DFT results

According to r2SCAN, the (30-32)[1-210] symmetric tilt grain boundary in hcp Os has a minimum Os-Os distance of 2.48 Å.